Computed values

corundum-type Ga$_{2}$O$_{3}$, (11$\bar{2}$0) facet, film 5.0 angstroms in thickness by r2SCAN => computed smallest direct gap 2.163 eV; vs lab value: bulk Ga2O3 (α (corundum), R-3c): smallest direct gap = 5.3 eV
ordered InTe$_{0.5}$Se$_{0.5}$ (P$\bar{3}$m1), 2D slab, layer number N = 1 by evGW0@r²SCAN => computed smallest direct gap 2.689 eV
La$_{2}$LuScO$_{6}$ (P3m1), (11$\bar{2}$0) facet, film 5.6 angstroms in thickness by HSE06 => computed smallest direct gap 3.761 eV
Sn5SSe4 (C2/m), (100) surface, 6.0 Å film by MS-PBEl => computed smallest direct gap 0.872 eV